Simulation summary

TASK run on H_i near the Al2O3/InP(001) interface with In termination, 1.7 Å into the InP from interface 2, the lower cation-terminated (001) face of InP against Al2O3, bonded to 1 P at charge +1, bonded to 1 P at charge -1 (remark: one site in one model; a metastable level in HSE06; its depth differs with its charge; the same calculation in HSE06 missed its lab check) finished: (0/-1) charge transition level above the VBM of InP = 1.25 eV